Calculated properties

[r2SCAN+rVV10] Y6As5 (C2/m): mean interband ε2 from 800 to 2500 nm = 10
[DFT-r2SCAN] V3Ru3Rh2 (Pmmm): mean interband ε2 from 800 to 2500 nm = 60
[DFT-r2SCAN] tetragonal Rh3Mg5 (No. 139): mean interband ε2 from 800 to 2500 nm = 39
[DFT-r2SCAN] LaCu6Al6 (Immm): mean interband ε2 from 800 to 2500 nm = 33